Computed values

Calculations on SrCa₂O₃ in P3̄m1, No. 164 with DFT (LDA) yield a volume of 14.2 Å³ per atom.

With HSEsol, we obtain for a (112̄0)-oriented Sr₂NiGe surface in R3m, No. 160 (4.2 Å thick) a calculated bandgap energy of 0.00 eV.

Calculations on Ni substituting for Cu (13-fold site) in TaCu3 in P4/mmm (1 in 24) with hybrid DFT (HSE06) yield a N(E) within ~0.4 eV of E_F of 0.477 states/eV per atom.

Calculations on KCeSe₄ in P4/nbm, No. 125 with EV93 yield a N(E) within ~0.4 eV of E_F of 0.839 states/eV per atom, a near-E_F spin polarization of 74.85 % and a maximum spin magnetic moment on a single atom of 0.842 μ_B.

With PET-MAD-S 1.6 (machine-learned potential), we obtain for TiTa₂W₂Mo₄ in C2/m, No. 12 a frequency of the lowest Γ-point optical mode (negative values denote imaginary frequencies) of 104.4 1/cm.

Calculations on a (112̄0)-oriented YVN₂ surface in P6₃/mmc, No. 194 (4.6 Å thick) with DFT (r2SCAN) yield a WF of 2.95 eV.

Calculations on neutral antisite Pd on the Ni sublattice in PdNiIn₂ in Fm3̄m, No. 225 (periodic cell with 32 atoms) with hybrid DFT (HSE06) yield a N(E) within ~0.4 eV of E_F of 0.305 states/eV per atom.

With r2SCAN+rVV10, we obtain for a (100)-oriented CeOsSi₃ surface in I4mm, No. 107 (10.4 Å thick) a N(E) within ~0.2 eV of E_F of 0.909 states/eV per atom.

Calculations on ZrRhSb in F-43m with PBEsol+DMFT yield a largest lasting magnetic moment of any d shell in the paramagnetic regime of 0.016 μ_B and a largest instantaneous d-electron local moment of 1.169 μ_B.

Calculations on S substituting for P (9-fold site) in MgCo6P4 in P-6m2 (1 in 12) with DFT-PBEsol yield an energy of substitution of 1.25 eV.

With MACE-MPA-0 (machine-learned potential), we obtain for a (110)-oriented Mn₂Ag₂AlS₆ surface in C2/m, No. 12 (9.7 Å thick) a specific surface energy of 0.49 J/m^2.

With r2SCAN+rVV10, we obtain for neutral antisite Si on the Sn sublattice in ordered Sn₀.₁Si₀.₉ in I4̄, No. 82 (40-site supercell, μ_Sn at the Sn-rich limit) (remark: doubtful: it includes the strain energy of another functional's geometry) a formation enthalpy of -0.27 eV.

Calculations on the (010) surface of Cd2STe in Pmc21 (7.5 Å film) with hybrid DFT (HSE06) yield a specific surface energy of 0.23 J/m^2.

With DFT (r2SCAN), we obtain for a Sn atom occupying a Po lattice site in La₄PoTe₃ in Pm3̄m, No. 221 (1/4 substitution) (remark: doubtful) an energy of substitution of 0.58 eV.

Calculations on HgZn₂S₃ in Cmc2₁, No. 36 with HSE12 yield a calculated bandgap energy of 2.16 eV.

Calculations on MgIn₂VO₆ in R3, No. 146 with DFT (r2SCAN) yield a maximum spin magnetic moment on a single atom of 0.890 μ_B.